Computed values

ErKS2 [R-3m] / DFT (PBEsol) (remark: not the ground state) / cell length a: 3.993 Å / c-axis lattice parameter: 21.52 Å / theoretical density: 4.532 g/cm³ / average nearest-neighbor distance ⟨dNN⟩: 2.825 Å; vs lab value: a = 3.993, c = 21.77 Å (α-NaFeO2 type, X-ray diffraction)
Ag8CuNi [Cmmm], +3% biaxial strain in the (001) plane, other dimensions held / EAM (force field) / strain energy: 19.29 meV/atom / average in-plane normal stress (+ tensile, − compressive): 5.884 GPa
BeCaHP [P3m1] / r²SCAN0 / calculated minimum vertical band gap: 3.983 eV
CoNiP4W2 [P-3m1] / rev-vdW-DF2 / E_f: -0.52 eV atom⁻¹
As2Fe2O7 [C2/m] / HSE06 hybrid DFT (remark: doubtful: it relaxed to a cell whose proportions differ from the given one's by over 8%) / largest local spin magnetic moment μ_spin: 3.631 μ_B
LiPPd [F-43m] / RPA@r²SCAN / E_f: -0.44 eV atom⁻¹
ordered Mg0.5Hg0.5S [C2/m] / WC (remark: doubtful: it includes the strain energy of another functional's geometry) / E_f: -0.78 eV atom⁻¹
N6PTaZn4 [Cm] / TASK / hole effective mass mh* harmonically averaged over directions: 1.132 m0
CsVCl6 [F-43m] / AM05 (remark: doubtful) / hole effective mass mh* harmonically averaged over directions: 3.241 m0
ordered Sr3As0.5P1.5 [Cm] / PBEsol+D3 (remark: doubtful: it includes the strain energy of another functional's geometry) / alloy formation enthalpy from the P-3m1 parent compounds Sr3P2 and Sr3As2: 2.024 meV/atom
Ir3MoRu3Ti [P4mm] / DFT-LDA / average DOS within approximately ±0.2 eV of the Fermi level: 0.788 states/eV per atom
HRhS2 [Pmn21], +1% biaxial strain in the (010) plane / HSE06+D3 / longest Rh bond length in the first coordination shell: 2.391 Å / perpendicular strain ε⊥ along the (010) normal: -1.128 %
K2O2Sr [C2/m] / evGW0@r²SCAN / calculated energy gap: 1.18 eV
ordered InAs0.25P0.25Sb0.5 [I-4], +2% uniaxial strain along [001] / HSE06 hybrid DFT / calculated energy gap: 0.46 eV
ordered In0.25Ga0.75P0.5As0.5 [R3m], +3.38% shear strain between [0001] and [1-100] / GFN1-xTB (tight binding) (remark: without LO-TO splitting) / highest optical phonon frequency at Γ: 342 cm^-1
NOs2 [P63/mmc] / r2SCAN meta-GGA / mean atomic volume: 11.3 Å3/atom
ordered Cd0.2Zn0.8S0.8Te0.2 [R3m], on the lattice of MgZn4S4Te / DFT (PBEsol) (remark: doubtful: the gap is so narrow that the bands may be crossed or inverted) / calculated energy gap: 0.09 eV
Au4Ca3Li4Y [Cm] / PET-MAD-S 1.6 (machine-learned potential) / mean atomic volume: 21.6 Å3/atom
As3Ba [C2/m] / PET-MAD-S 1.6 (machine-learned potential) / mean atomic volume: 28.0 Å3/atom
ordered Ga0.5Al0.5N [P-4m2] / HSE06 hybrid DFT / calculated energy gap: 4.08 eV
ordered ZnS0.75Se0.25 [Cm] / DFT-LDA / mean atomic volume: 19.8 Å3/atom
B5N3PAs [Imm2] / PET-OMAD-S (machine-learned potential) / E_f: -0.42 eV atom⁻¹
FeRh4 [I4/m] / HSE06 hybrid DFT (remark: not the ground state) / calculated energy gap: 0.00 eV
ordered RaSr0.5Ca0.5Br4 [C2/m], +3% uniaxial strain along [010] / r2SCAN meta-GGA / cell length a: 17.37 Å / unit-cell edge length b: 5.582 Å / c-axis lattice parameter: 9.218 Å / theoretical density: 4.587 g/cm³ / average nearest-neighbor distance ⟨dNN⟩: 3.144 Å / minimum first-shell coordination distance d_min of Sr: 3.115 Å